DFT results

According to r2SCAN, Sr2PdIrO6 (C2/m) (remark: without LO-TO splitting) has a top zone-centre optical mode of 727 cm-1.

According to r²SCAN+rVV10, CdSe (R3m) (remark: without LO-TO splitting) has a top zone-centre optical mode of 194 cm-1.

According to r2SCAN, AgBi2CuO2Se2 (P-4m2) (remark: has imaginary modes; without LO-TO splitting) has a top zone-centre optical mode of 412 cm-1.

At the r2SCAN level, BiGaO3 (Cm) (remark: without LO-TO splitting) shows a top zone-centre optical mode of 650 cm-1.

According to r²SCAN+rVV10, SrAg2SnSe4 (I222) (remark: without LO-TO splitting) has a top zone-centre optical mode of 240 cm-1.

According to r²SCAN+rVV10, TlRe3Se4Cl2 (P-1) (remark: without LO-TO splitting) has a top zone-centre optical mode of 313 cm-1.

At the r2SCAN level, spinel CuRh2S4 (remark: without LO-TO splitting) shows a top zone-centre optical mode of 392 cm-1.

At the r²SCAN+rVV10 level, C4H12O14P2Zn (P-1) (remark: without LO-TO splitting) shows a top zone-centre optical mode of 3586 cm-1.

According to r²SCAN+rVV10, ZrSnF6 (Cmme) (remark: has imaginary modes; without LO-TO splitting) has a top zone-centre optical mode of 559 cm-1.

According to r2SCAN, CuSnIrS4 (Imma) (remark: without LO-TO splitting) has a top zone-centre optical mode of 388 cm-1.

According to r²SCAN+U+rVV10, FeI2 (C2/m) (remark: without LO-TO splitting) has a top zone-centre optical mode of 184 cm-1.

At the r2SCAN level, BaCa(SO4)2 (P-3m1) (remark: has imaginary modes; without LO-TO splitting) shows a top zone-centre optical mode of 1189 cm-1.

At the r²SCAN+U level, Sr3Ni2O5 (Immm) (remark: without LO-TO splitting) shows a top zone-centre optical mode of 620 cm-1.

At the r2SCAN level, ScAlCO (P63mc) (remark: without LO-TO splitting) shows a top zone-centre optical mode of 829 cm-1.

According to r²SCAN+rVV10, PdAuF6 (P21/c) (remark: without LO-TO splitting) has a top zone-centre optical mode of 608 cm-1.

At the r²SCAN+rVV10 level, BaYAuTe3 (P21/m) (remark: without LO-TO splitting) shows a top zone-centre optical mode of 180 cm-1.

At the r²SCAN+rVV10 level, K2BiInI6 (R3) (remark: without LO-TO splitting) shows a top zone-centre optical mode of 110 cm-1.

According to r2SCAN, Cr3AlB4 (Pmmm) (remark: without LO-TO splitting) has a top zone-centre optical mode of 925 cm-1.

At the r2SCAN level, SrIn2SnO6 (R-3) (remark: without LO-TO splitting) shows a top zone-centre optical mode of 577 cm-1.

According to r2SCAN, Cr3C2 (Pnma) (remark: without LO-TO splitting) has a top zone-centre optical mode of 659 cm-1.

At the r2SCAN level, BaMgO2 (P3121) (remark: without LO-TO splitting) shows a top zone-centre optical mode of 637 cm-1.

At the r2SCAN level, RbC2N7O6 (P-1) (remark: without LO-TO splitting) shows a top zone-centre optical mode of 1658 cm-1.

At the r2SCAN level, Ag2GeF6 (P21/c) (remark: without LO-TO splitting) shows a top zone-centre optical mode of 610 cm-1.

According to r2SCAN, LaMoN3 (R3c) (remark: without LO-TO splitting) has a top zone-centre optical mode of 942 cm-1.